Calculated properties

Formula  System  Functional  Ground-state q_Bader(O) [e]  q_Bader(O) with the core hole (hole charge included) [e]
(001)-oriented monoclinic HfO2 after surface hydroxylation (7.6 × 10¹⁴ OH/cm² in bridging sites)  surface O atom (bonded to 2 Hf, and to B of the adsorbate; 0.1 Å below the adsorbate-free surface's top heavy atom) beside intact adsorbed BCl3, 0.95 nm⁻² coverage  r2SCAN on r2SCAN+rVV10 geometries  -1.49  -0.89